Q: What does rev-vdW-DF2 give for neutral interstitial indium (In(i)) in Ir4InSe8 (I-4m2) (26-atom cell)?
A: The DOS near E_F (about ±0.4 eV) is 0.165 states/eV per atom.

Task: estimate the BEEF-vdW result for Hf4GaGeC2 (P-6m2).
Answer: DOS near E_F (about ±0.4 eV) 0.323 states/eV per atom

Q: What does r²SCAN+rVV10 give for Ti2Pd2Ni2InAl (P-4m2)?
A: The DOS near E_F (about ±0.4 eV) is 0.720 states/eV per atom.

Q: What does optB88-vdW give for a neutral palladium-on-zinc antisite (PdZn) in Ca2Pd3Zn (R-3m) (24-atom cell)?
A: The DOS near E_F (about ±0.4 eV) is 0.363 states/eV per atom.

Q: What does GGA-PBEsol give for the neutral nickel vacancy (VNi) in NiAl12 (Im-3) (52-atom cell)?
A: The DOS near E_F (about ±0.4 eV) is 0.400 states/eV per atom.

Q: What does GGA-PBEsol give for lithium substituting for silver (LiAg) (next to 8 Ag and 4 Ga) in ordered Ag3Ga0.5Al0.5 (P4/mmm) (1 in 24)?
A: The DOS near E_F (about ±0.4 eV) is 0.292 states/eV per atom.

Task: estimate the r²SCAN+SOC result for Sn substituting for In (next to 1 As and 5 Sb) in In7As3Sb4 (C2/m) (1 in 21).
Answer: DOS near E_F (about ±0.4 eV) 0.471 states/eV per atom

Task: estimate the r²SCAN result for Nb3WCr8 (P3m1).
Answer: DOS near E_F (about ±0.4 eV) 1.091 states/eV per atom

Task: estimate the HSE result for the neutral silicon vacancy (VSi) (site 5 of 6) in SnSi3C2Ge2 (Pm) (32-atom cell).
Answer: DOS near E_F (about ±0.4 eV) 0.165 states/eV per atom

Task: estimate the vdW-DF2 result for Cd substituting for Ga in Sc2RhGa3 (P63/mmc) (1 in 18) (remark: doubtful: the average over energy may be far from the value at the Fermi level itself, and can even change the other way).
Answer: DOS near E_F (about ±0.4 eV) 0.670 states/eV per atom

Q: What does DFT-LDA give for Zr3Rh2PdAl3 (P-62m)?
A: The DOS near E_F (about ±0.4 eV) is 0.506 states/eV per atom.

Task: estimate the BEEF-vdW result for Ga substituting for Ti (3-fold site) in Ti8C5 (R-3m) (1 in 16).
Answer: DOS near E_F (about ±0.4 eV) 0.499 states/eV per atom

Q: What does r²SCAN give for W4PtCuAl10 (Fmmm)?
A: The DOS near E_F (about ±0.4 eV) is 0.295 states/eV per atom.

Q: What does r²SCAN give for Sr2MnO3Cl (P4/nmm)?
A: The DOS near E_F (about ±0.4 eV) is 0.164 states/eV per atom, the spin polarization ratio near the Fermi energy is 100 % and the maximum local spin moment is 3.428 μB.

Task: estimate the r²SCAN result for lithium substituting for copper (LiCu) in Sc3Cu4Ge4 (Immm) (12.5% Li).
Answer: DOS near E_F (about ±0.4 eV) 0.238 states/eV per atom

Task: estimate the r²SCAN result for tin substituting for germanium (SnGe) in SrAuCuGe2 (I-4m2) (1 in 10).
Answer: DOS near E_F (about ±0.4 eV) 0.316 states/eV per atom